Computed values

formula & space group & case & theory & result \\
\hline
LuAu$_{2}$ & No. 191 & +3.6% uniaxial strain along [0001] & r²SCAN+D4 & average volume per atom 20.8 Å³/atom \\
ordered Ge$_{0.125}$Si$_{0.875}$ & No. 8 & +1.6% biaxial strain in the (010) plane, other dimensions held & r²SCAN & average nearest-neighbour interatomic distance 2.381 Å; min. Ge–1NN distance 2.406 Å; largest Ge–ligand distance in the first coordination shell 2.433 Å \\
PdPtSi$_{2}$ & No. 99 & +1% uniaxial strain along [100] & SOGGA & average volume per atom 14.0 Å³/atom \\
In3GaTe4 & - & sheet, -1.5% uniaxial strain along a shortest lattice vector & LDA & hole effective mass (harmonic mean over directions) 2.587 m_0 \\
COTe & No. 160 & - & HSE06+D3 & lowest q = 0 optical phonon frequency ν$_{opt}$ (minus sign if imaginary) 71.08 cm⁻¹ \\
PtPdSe$_{3}$S & No. 8 & - & r²SCAN+D3(BJ) & cell parameter a 11.50 Å; b 3.635 Å; c 6.307 Å; mass per unit volume 7.307 g/cc; average nearest-neighbour interatomic distance 2.452 Å \\
AuHg$_{2}$InS$_{4}$ & No. 8 & - & r²SCAN+D4 & spectral reflectance at 589 nm 24.08 %; n(589 nm) 2.811; extinction coefficient at 589 nm 0.535; n(193 nm) 2.129; extinction coefficient at 193 nm 1.395 \\
C$_{3}$H$_{20}$N$_{4}$O$_{10}$ & No. 42 & at 4 GPa & PBEsol+D3 & average electron effective mass 1.73 m_0 \\
Ba$_{4}$Rh$_{2}$AgAuN$_{2}$ & No. 123 & P4/mmm order with 0% unlike pairs & PBEsol & average volume per atom 24.1 Å³/atom \\
Ca$_{5}$O$_{4}$Se & No. 12 & - & r²SCAN & average volume per atom 16.9 Å³/atom \\
Nb$_{6}$FeBi$_{2}$ & No. 189 & - & PBEsol & average volume per atom 18.5 Å³/atom \\
InN & No. 136 & -0.5% biaxial strain in the (001) plane & AM05 & energy relative to the unstrained structure 0.535 meV atom⁻¹; mean in-plane stress (negative in compression) -0.798 GPa \\
Pb$_{2}$AgCuS$_{2}$F$_{2}$ & No. 115 & - & HSE06 & average electron effective mass 0.78 m_0 \\
Ti$_{2}$RuNiBi$_{2}$ & No. 122 & -0.8% biaxial strain in the (001) plane & HSE06 & calculated E$_{g}$ (direct) 0.870 eV; hole effective mass (harmonic mean over directions) 0.508 m_0; energy relative to the unstrained structure 1.769 meV atom⁻¹; mean in-plane stress (negative in compression) -1.886 GPa \\
PbMn$_{5}$S$_{6}$ & No. 156 & - & PBEsol & density of electronic states g(E) within roughly 0.4 eV on either side of the Fermi level 0.553 states/eV per atom; degree of spin polarisation around E$_{F}$ -21.79 %; largest atomic spin magnetic moment 4.126 μB \\
La2RhIn4Pb2 & I4/mmm & on the lattice of La2RhIn4Ge2 & rMS-RPBEl & density of electronic states g(E) within roughly 0.2 eV on either side of the Fermi level 0.357 states/eV per atom \\